We ran GGA-PBEsol on a substitutional antimony impurity at the arsenic site (next to 1 As) in orthorhombic ordered In₀.₅Al₀.₅As (space group Amm2) (1 in 18) and found that its substitution energy is 0.10 eV.

We ran rev-vdW-DF2 on triclinic MoOBr₃Cl (space group P1) and found that its volume is 25.1 Å³/atom.

When Hf2Zn3Al3 (space group Pmmm) is calculated with r2SCAN meta-GGA, the lattice constant a is 4.019 Å, the lattice constant b is 4.038 Å and the lattice constant c is 8.001 Å.

We ran MACE-MPA-0 (machine-learned potential) on orthorhombic AuCu₃Ni₅ (space group Imm2) and found that its bulk modulus is 162 GPa.

We ran SevenNet-0 (machine-learned potential) on orthorhombic ordered SnSi₁.₅Ge₀.₅C₂ (space group Imm2) (remark: doubtful: the cell is unstable against strain in DFT) and found that its bulk modulus is 135 GPa.

When tetragonal Os₂GdSi₂ (space group I4/mmm) is calculated with PET-OMat-S (machine-learned potential), the volume is 17.1 Å³/atom.

We ran GGA-PBEsol on a neutral gallium vacancy (site 5 of 5) in monoclinic ordered GaP₀.₈Sb₀.₂ (space group Cm) (30-atom cell, from the pure elements) and found that its formation energy is 3.72 eV.

When the monoclinic MnBaAs₂O₈(110) surface (space group C2/m) (8.9 Å film) is calculated with HSE06 hybrid DFT (remark: not the ground state), the mean distance to the nearest neighbour is 1.738 Å, the distance between the film's outermost nuclei is 6.886 Å and the shortest distance between two atoms is 1.638 Å.

When the orthorhombic Pd₂MgCa₂(010) surface (space group Immm) (11.7 Å film) is calculated with SCAN+rVV10, the work function is 3.33 eV.

We ran HISS on the double hexagonal close-packed iron monohydride(112̄0) surface (3.9 Å film) (remark: doubtful: the cells may be in different spin or electronic states, so their differences needn't come from the stated change) and found that its work function is 3.41 eV.

When rhombohedral La₂GeI₂ (space group R3̄m) is calculated with HSE06 hybrid DFT, the theoretical smallest direct gap is 0.776 eV.

We ran DD-RSH-CAM on a substitutional lead impurity at the indium site in tetragonal InZn₂AgTe₄ (space group I4̄2m) (1 in 4) and found that its largest spin moment on one atom is 0.137 μB.